* OH-terminated amorphous SiO₂ (4.1 OH nm⁻²), reaction Ru(tmm)(CO)3 → Ru(tmm)(CO)2* + CO (Ru(tmm)(CO)3 = tricarbonyl(trimethylenemethane)ruthenium) at a full inhibitor layer of 1,3-dimethylimidazol-2-ylidene (bound by IMe + H* → C5H9N2*; 0.7 per nm²), 1.45 nm² cell, gas at 10 Pa: transition-state theory on rev-vdW-DF2//r²SCAN+rVV10 (remark: not checked against measurements; from a constrained structure, not a true saddle; one patch of a glass that a learned potential made; the slab has a lower form; with estimated vibrations) log10 of the site-normalised net rate (s⁻¹) at 150 °C, parallel reactions not considered -14.4, log10 of the site-normalised net rate (s⁻¹) at 250 °C, parallel reactions not considered -12.0, log10 of the site-normalised net rate (s⁻¹) at 350 °C, parallel reactions not considered -10.3
* bare Ru(0001), reaction triazole → C2H3N3* (with its ring open; triazole = 1,2,4-triazole), 1.01 nm² cell, gas at 10 Pa: transition-state theory on rev-vdW-DF2//r²SCAN+rVV10 (remark: this method missed its lab check on sticking probabilities; with estimated vibrations) log10 of the site-normalised net rate (s⁻¹) at 150 °C, parallel reactions not considered 4.5, log10 of the site-normalised net rate (s⁻¹) at 250 °C, parallel reactions not considered 4.4, log10 of the site-normalised net rate (s⁻¹) at 350 °C, parallel reactions not considered 4.4, log10 of the site-normalised net rate (s⁻¹) at 450 °C, parallel reactions not considered 4.4
* amorphous Si3N4 with 4.3 NH2 and 4.3 NH per nm², reaction AlH3(NMe3) → AlH3* + NMe3 (AlH3(NMe3) = trihydrido(trimethylamine)aluminium), 1.16 nm² cell, gas at 10 Pa: transition-state theory on ωB97M-V//r²SCAN+rVV10 (remark: r2SCAN+rVV10 missed its lab check on sticking probabilities; its edge-sharing tetrahedra may be unusually reactive; one patch of a glass that a learned potential made; the saddle may be that of another motion; the slab has a lower form) log10 of the site-normalised net rate (s⁻¹) at 150 °C, parallel reactions not considered 4.4, log10 of the site-normalised net rate (s⁻¹) at 250 °C, parallel reactions not considered 4.4, log10 of the site-normalised net rate (s⁻¹) at 350 °C, parallel reactions not considered 4.3, log10 of the site-normalised net rate (s⁻¹) at 450 °C, parallel reactions not considered 4.2
* amorphous HfO2 with 6.7 OH per nm², reaction O-H* + Ru(tmm)(CO)3 → O-Ru(CO)3(tmm·H)* (Ru(tmm)(CO)3 = tricarbonyl(trimethylenemethane)ruthenium) at a full inhibitor layer of 3-hexyne (bound by hexyne + H* → C6H11*; 2.5 per nm²), less one molecule per cell,, 1.19 nm² cell, gas at 10 Pa: transition-state theory on HSE06-D3(BJ)//r²SCAN+rVV10 (remark: not checked against measurements; from a constrained structure, not a true saddle; one patch of a glass that a learned potential made; the product can fall back, so it assumes a further step that takes 1 s; the true top may be higher; with estimated vibrations) log10 of the site-normalised net rate (s⁻¹) at 150 °C, parallel reactions not considered -13.0, log10 of the site-normalised net rate (s⁻¹) at 250 °C, parallel reactions not considered -13.3, log10 of the site-normalised net rate (s⁻¹) at 350 °C, parallel reactions not considered -13.5